Computed values

r2SCAN+D3(BJ) gives Ta$_{2}$AsPO$_{10}$ (P$\bar{4}$m2) (remark: doubtful: it includes the strain energy of another functional's geometry) an energy of mixing from TaPO5 and TaAsO5 in the P4/nmm structure of 13.15 meV/atom.